Computed values

HSE06 hybrid DFT gives ZrSi₂C₃ (space group Imm2) (under uniaxial strain of -1.5% in the [010] direction) a calculated Eg^dir of 1.183 eV, a strain-induced change in total energy of 1.831 meV per atom and a σ_uniaxial (tensile > 0) of -3.260 GPa.